With DFT (PBEsol), we obtain for Li4CaCdGe2 (R-3m) an enthalpy of formation of -0.37 eV per atom.

With GFN1-xTB (tight binding), we obtain for GeSi2Sn (P3m1, #156) (+2% (0001) biaxial strain) (remark: without LO-TO splitting) a highest-frequency Γ mode without LO–TO splitting of 367 cm-1.